Within r2SCAN+rVV10, HgNb6Te8 (P-3) is found to have a V/N of 24.4 Å3/atom.
Ca2TiO4 (P4_122) was studied in r2SCANh, where its V/N equals 13.4 Å3/atom.